First-principles data

With GGA-PBEsol, we obtain for potassium silver gold arsenide (K₃Ag₂AuAs₂) (space group P2₁/m) a formation energy per atom of -0.37 eV per atom.
Calculations on iron indium gallium nitride (Fe₄InGaN₂) (space group P-6m2) with MACE-MPA-0 (machine-learned potential) yield a formation energy per atom of 0.04 eV per atom.
Calculations on magnesium lead mercury selenide (Mg₂PbHg₄Se₇) (space group R3m) with PET-OMat-S (machine-learned potential) yield a formation energy per atom of -0.51 eV per atom.
With r²SCAN, we obtain for NbMoAuAl₅ intermetallic (space group Pmm2) a formation energy per atom of -0.40 eV per atom.
Calculations on MgSiAsP (space group C2) (ordered, space group C2) with SCAN yield a formation energy per atom of -0.46 eV per atom.
Calculations on Rb₂NaNF₆ (space group Fm-3m) with SCAN+rVV10 yield a formation energy per atom of -1.81 eV per atom.
With mBEEF, we obtain for V₅Pd₂ intermetallic (space group I4/mmm) (remark: doubtful: it includes the strain energy of another functional's geometry) a formation energy per atom of -0.19 eV per atom.
Calculations on Sc₂Cu₄SiGeC₂ (space group Amm2) with GGA-PBEsol yield a formation energy per atom of -0.10 eV per atom.
Calculations on HfZr₂PdNi₃As₄ (space group Pm) with LDA (remark: doubtful: it includes the strain energy of another functional's geometry) yield a formation energy per atom of -0.80 eV per atom.
With SevenNet-0 (machine-learned potential), we obtain for Ni₄Au₅ intermetallic (space group I4/mmm) (remark: doubtful: it relaxed to a cell whose proportions differ from the given one's by over 8%) a formation energy per atom of 0.11 eV per atom.
Calculations on lead lutetium oxide (Pb₂Lu₂O₅) (space group P4/mmm) with HSE06 yield a formation energy per atom of -2.17 eV per atom.
Calculations on C₇H₅BrTe₂ (space group P2₁) with LDA (remark: doubtful: it includes the strain energy of another functional's geometry) yield a formation energy per atom of 0.24 eV per atom.
Calculations on sodium aluminum selenide (NaAlSe₂) (space group I-42d) with HSE06 (remark: doubtful: it includes the strain energy of another functional's geometry) yield a formation energy per atom of -1.19 eV per atom.
In experiments on Na2O (γ, Fm-3m), the formation enthalpy is -417.98 kJ/mol (298.15 K). With r²SCAN+rVV10, we obtain for sodium monoxide (space group P-3m1) (remark: doubtful: it includes the strain energy of another functional's geometry) a formation energy per atom of -1.25 eV per atom.
Calculations on magnesium bismuth oxide (MgBi₄O₈) (space group P-1) with MACE-MPA-0 (machine-learned potential) yield a formation energy per atom of -1.47 eV per atom.
With rSCAN, we obtain for Rb2SiSb2 (space group Ibam) (remark: doubtful: it includes the strain energy of another functional's geometry) a formation energy per atom of -0.39 eV per atom.
With TM, we obtain for Ta₂Ru₄NiIr intermetallic (space group P4/mmm) (remark: doubtful: it includes the strain energy of another functional's geometry) a formation energy per atom of -0.32 eV per atom.
Calculations on NaRuO3 (space group R-3c) with GGA-PBEsol (remark: not the ground state; doubtful) yield a formation energy per atom of -1.25 eV per atom.
With r²SCAN, we obtain for Pb5HgSe6 (space group C2/m) a formation energy per atom of -0.57 eV per atom.
Calculations on BaLaS₂Br (space group P4/nmm) with PET-MAD-S 1.6 (machine-learned potential) yield a formation energy per atom of -2.33 eV per atom.
With GGA-PBEsol, we obtain for Hf₂Au₂Al₃Ga intermetallic (space group Fmmm) a formation energy per atom of -0.52 eV per atom.
Calculations on In₃B₅N₆As₂ (space group Pmm2) with rev-vdW-DF2 yield a formation energy per atom of 0.29 eV per atom.
With HSE06, we obtain for CrPt12 (space group Im-3) (remark: not the ground state; doubtful: it includes the strain energy of another functional's geometry) a formation energy per atom of 0.01 eV per atom.
Calculations on SrCuSn intermetallic (space group P6₃/mmc) with vdW-DF-C09 (remark: doubtful: it relaxed to a cell whose proportions differ from the given one's by over 8%) yield a formation energy per atom of -0.42 eV per atom.